First-principles data

| Formula | Symmetry | System | Theory | Remark | Result |
|---|---|---|---|---|---|
| Nb8Al | I4/mmm, tetragonal | constrained to the Nb8In lattice | PBEsol | - | elastic constant C33 220.9 GPa; elastic constant C44 39.09 GPa; Poisson's ratio (Voigt–Reuss–Hill average) 0.409 |
| MoPt7 | P-6m2, hexagonal | - | r2SCAN | - | elastic constant C33 389.8 GPa; elastic constant C44 45.14 GPa; Poisson's ratio (Voigt–Reuss–Hill average) 0.382; isotropic aggregate V_P 4.330 km/s; polycrystalline shear wave velocity 1.891 km/s; θ_D from the mean sound velocity 256.1 K |
| magnesium hexafluorostannate (MgSnF6) | R-3, rhombohedral | - | PBEsol+D3 | doubtful: it relaxed to a cell whose proportions differ from the given one's by over 8% | elastic constant C33 100.4 GPa; elastic constant C44 55.40 GPa; Poisson's ratio (Voigt–Reuss–Hill average) 0.212; isotropic aggregate V_P 4.718 km/s; polycrystalline shear wave velocity 2.853 km/s; θ_D from the mean sound velocity 402.7 K |
| SrMg2P2O8 | P-3, trigonal | - | PBEsol | - | elastic constant C33 117.2 GPa; elastic constant C44 25.51 GPa; Poisson's ratio (Voigt–Reuss–Hill average) 0.345; isotropic aggregate V_P 6.346 km/s; polycrystalline shear wave velocity 3.086 km/s; θ_D from the mean sound velocity 425.2 K |
| LaIrPtSi2 | P4/nmm, tetragonal | - | PBEsol | - | elastic constant C33 255.8 GPa; elastic constant C44 93.09 GPa; Poisson's ratio (Voigt–Reuss–Hill average) 0.285; isotropic aggregate V_P 5.091 km/s; polycrystalline shear wave velocity 2.790 km/s; θ_D from the mean sound velocity 356.7 K |
| BaCe4Y4 | I4/mmm, tetragonal | - | r2SCAN | - | elastic constant C33 42.96 GPa; elastic constant C44 32.97 GPa; Poisson's ratio (Voigt–Reuss–Hill average) 0.239; isotropic aggregate V_P 3.038 km/s; polycrystalline shear wave velocity 1.778 km/s; θ_D from the mean sound velocity 183.8 K |
| BAl3SbAs3 | P3m1, trigonal | - | PBEsol | - | elastic constant C33 173.9 GPa; elastic constant C44 29.76 GPa; Poisson's ratio (Voigt–Reuss–Hill average) 0.290; empirically estimated Vickers hardness 5.235 GPa; isotropic aggregate V_P 5.330 km/s; polycrystalline shear wave velocity 2.900 km/s |
| TiNbInC | P-3m1, trigonal | constrained to the HfNbInC lattice | PBEsol | - | elastic constant C33 194.8 GPa; elastic constant C44 79.00 GPa; Poisson's ratio (Voigt–Reuss–Hill average) 0.174; isotropic aggregate V_P 5.662 km/s; polycrystalline shear wave velocity 3.555 km/s; θ_D from the mean sound velocity 459.6 K |